Simulation summary

Within r²SCAN on r²SCAN+rVV10 geometries, a slab model of the orthorhombic Pca21 ZrO2 (001) surface (free-standing, 6 cation layers) (polar c axis, -3% in-plane biaxial strain, unpassivated, face labels refer to the polarization before relaxation) (remark: not checked against measurements) is found to have an E_rel of the parent bulk at equal strain (ref. unstrained bulk m-phase, P21/c) of 156.0 meV per cation.